formula & space group & case & method & remark & result \\
\hline
low-density amorphous InGaZnO$_{4}$ (5.53 g/cm³) & - & O atom (neighbours Zn at 1.95 Å (which has 5 O), Zn at 1.97 Å (4 O), In at 2.11 Å (6 O), Zn at 2.30 Å (4 O); 2.5 Å from the defect) at interstitial H (charge -1; as H on metal; nearest metals Zn at 1.7 Å, In at 1.9 Å, Zn at 3.0 Å, Ga at 3.3 Å and Ga at 3.5 Å) & HSE06 ΔSCF on r²SCAN geometries & not checked against measurements; a learned potential made the glass; usually not the lowest form at this charge; without the cell's charged background, about 0.2 eV higher per unit of positive charge & core-level O 1s binding-energy shift (relative to its element's mean in the defect-free film) -0.66 eV \\
6-layer stack of InSe in AbbA BccB AbbA BccB AbbA BccB stacking & - & sites lettered from the bottom, anions in capitals & HSE06 on r²SCAN+rVV10 geometries & not checked against measurements & share of the conduction band minimum on layer 5 from the bottom 17 %; share of the conduction band minimum on layer 6 from the bottom 9 % \\
carbon (C) & Fd$\bar{3}$m, no. 227 & under a constant hydrostatic tension of 2 GPa, in tension along [100], other stresses relaxed, stress and strain counted from the hydrostatic state & HSE06 on r²SCAN geometries & not checked against measurements & ideal tensile strength (estimated at r2SCAN's peak strain) 223.3 GPa \\
surface reaction SiH$_{2}$_ads → SiH_ads + H_ads on single-crystal Ru(10$\bar{1}$5) & - & - & optB88-vdW//rev-vdW-DF2 & not checked against measurements & reaction energy (each species adsorbed separately) -0.93 eV \\
five-coordinate site of α-AlF$_{3}$(01$\bar{1}$2) & - & reaction Al* + 3 F* + 3 CH4(g) → Al vacancy + Al(CH3)3(g) + 3 HF(g) at a top Al atom (originally bonded to 5 F), 1.92 nm² cell & ωB97M-V//r²SCAN+rVV10 & r2SCAN+rVV10 missed its lab check on which materials etch & overall reaction energy per atom removed 11.25 eV \\
substitutional Ti impurity at a lattice site 5.2 Å beneath the (110) surface of Rh & - & - & BEEF-vdW on rescaled rev-vdW-DF2 geometries & the same calculation in rev-vdW-DF2 missed its lab check on pure metals & substitution energy (Ti taken from solid Ti, Rh returned to solid Rh) -2.46 eV \\
elementary step acac* → CH$_{3}$C(O)CC(CH$_{3}$)O* + H* on the (110) surface of molybdenum & - & acac: acetylacetonate & optB88-vdW//rev-vdW-DF2 & the same calculation in rev-vdW-DF2 missed its lab check & activation barrier from the adsorbed reactant 0.60 eV \\
wurtzite AlN (0001) slab model (space group P63mc, 2 cation layers, no substrate) & - & 2×2 cell, with 3 × (F⁻ added on the positive face and H⁺ added on the negative face) per 33 Å² cell & r²SCAN on r²SCAN+rVV10 geometries & not checked against measurements; rough, as the bare film leaves this phase & energy change from the bare film (per pair of charges put on the faces, taking up HF, negative if favorable) -2.185 eV \\